* Fe3Se in Cmcm, #63: DFT-HSE06 (remark: doubtful: the run may have ended in a false, metastable or unconverged electronic or spin state) lowest q = 0 optical phonon frequency ν_opt (minus sign if imaginary) -388.0 1/cm
* Lu2O2Te in P-3m1, #164, under biaxial strain of -1% in the (10-10) plane: DFT-r2SCAN lowest q = 0 optical phonon frequency ν_opt (minus sign if imaginary) 100.2 1/cm